Simulation summary

## TaInBa2O6 (Fm-3m), n-type conduction
r²SCAN + spin-orbit coupling results
thermopower S with 1e+18 carriers/cm³ at 900 K: -874 μV K⁻¹
thermopower S with 1e+19 carriers/cm³ at 900 K: -675 μV K⁻¹
thermopower S with 1e+20 carriers/cm³ at 900 K: -477 μV K⁻¹
thermopower S with 1e+21 carriers/cm³ at 900 K: -278 μV K⁻¹

## pyrochlore Hf2La2O7, holes
r²SCAN + spin-orbit coupling results
(S²σ/τ)_max at T = 300 K: 16 ×10¹⁰ W/(m K² s)
(S²σ/τ)_max at T = 600 K: 27 ×10¹⁰ W/(m K² s)
(S²σ/τ)_max at T = 900 K: 30 ×10¹⁰ W/(m K² s)

## orthorhombic PbCl2, n-type conduction
r²SCAN + spin-orbit coupling results
thermopower S with 1e+18 carriers/cm³ at 600 K: -764 μV K⁻¹
thermopower S with 1e+19 carriers/cm³ at 600 K: -566 μV K⁻¹
thermopower S with 1e+20 carriers/cm³ at 600 K: -368 μV K⁻¹
thermopower S with 1e+21 carriers/cm³ at 600 K: -178 μV K⁻¹

## NiCrO4·H2O (C2/c)
r²SCAN+U results
vibrational free energy F_vib at T = 50 K: 130 meV/atom
vibrational free energy F_vib at T = 100 K: 129 meV/atom
vibrational free energy F_vib at T = 200 K: 121 meV/atom
vibrational free energy F_vib at T = 298 K: 108 meV/atom
vibrational free energy F_vib at T = 600 K: 38 meV/atom
vibrational free energy F_vib at T = 1000 K: -102 meV/atom

## Li2B6O9F2 (Cc), n-type conduction
r²SCAN + spin-orbit coupling results
thermopower S with 1e+18 carriers/cm³ at 300 K: -439 μV K⁻¹
thermopower S with 1e+19 carriers/cm³ at 300 K: -246 μV K⁻¹
thermopower S with 1e+20 carriers/cm³ at 300 K: -88 μV K⁻¹
thermopower S with 1e+21 carriers/cm³ at 300 K: -11 μV K⁻¹

## SrAs2F12 (I-42d)
r²SCAN results
specific heat cv at 298 K: 0.625 kJ/(kg K)

## Li2NaBP2O8 (P-1), n-type conduction
HSE06 + spin-orbit coupling results
(S²σ/τ)_max at T = 300 K: 3.2 ×10¹⁰ W/(m K² s)
(S²σ/τ)_max at T = 600 K: 8.8 ×10¹⁰ W/(m K² s)
(S²σ/τ)_max at T = 900 K: 16 ×10¹⁰ W/(m K² s)

## VLaGe3 (P6_3/mmc)
r²SCAN results
average phonon frequency: 165 cm⁻¹
Debye temp. (from avg. phonon frequency): 316 K
maximum phonon gap: 0 cm⁻¹
zero-point energy correction: 30.6 meV/atom
specific heat cv at 298 K: 0.288 kJ/(kg K)

## KNd2CuS4 (Cmcm)
r²SCAN results
specific heat cv at 298 K: 0.360 kJ/(kg K)

## BaSr2In2O6 (I4mm)
r²SCAN results
remark: has imaginary modes; without LO-TO splitting
highest-frequency Γ mode without LO–TO splitting: 616 cm⁻¹

## LiO3 (Imm2)
r²SCAN and HSE06 results
maximum longitudinal piezoelectric coefficient e33*: 0.22 C/m2
largest longitudinal piezoelectric charge coefficient: 6.3 pC/N
largest piezoelectric shear constant d: 15.9 pC/N
hydrostatic charge coefficient dh (absolute value): 1.0 pC/N
maximum g33 over all directions: 82.1 mV m/N
square of the maximum thickness-mode electromechanical coupling factor: 0.6 %

## ZnCaSrSbP (Cmc2_1), at 600 K
r²SCAN+rVV10 results
median free path ℓ of the phonons that carry heat: 11 nm
median group velocity vg of the heat carriers: 2.3 km s⁻¹
median lifetime of heat-carrying phonons: 4.9 ps